1. orthorhombic Sc$_{2}$BC$_{2}$F [Pnma]: DFT-HSE06 calculated band gap 0.73 eV
2. Ga2Se [R-3]: r2SCAN+rVV10 ρ 5.22 g cm⁻³, formation energy ΔE$_{cp}$ relative to the most competing phases 38 meV/atom, atomization energy per atom 3.33 eV per atom, DOS(E$_{F}$) 0.22 per eV per atom [experiment: Ga2Se (phase not stated): density 5.02 g/cm³]
3. Ca5GeP2 [Pnma]: DFT-r2SCAN total magnetic moment per atom 0.00 μB/atom
4. tetragonal NaCaAlIrO$_{6}$ [P4/n]: DFT-r2SCAN V/N 10.6 Å^3/atom